first transition state in the aqueous cleavage of the Si-O bond of Si(OH)-O at a bridgehead of the cage Si(OSiH2O)3SiH (a cluster model of SiO2) by acid hydrolysis with H3O⁺, 3 further explicit waters, etchant at 1 mol/L, associative path; at this point: Si-O forms and H transfer | B3LYP-D4/C-PCM | r(Si–O_leaving) 1.722 angstrom | modulus of the imaginary frequency ω<sub>i</sub> 78 cm^-1 | Si···O distance for the bond being formed 2.162 angstrom | angle of the bond being formed to the leaving-group bond 180 degrees
TaB (Cmcm) | r²SCAN + spin-orbit coupling (remark: not checked against measurements) | G/A (ballistic) across (111) 0.432 ×10¹⁵ S/m² | average Sharvin conductance per unit area over all plane orientations 0.446 ×10¹⁵ S/m²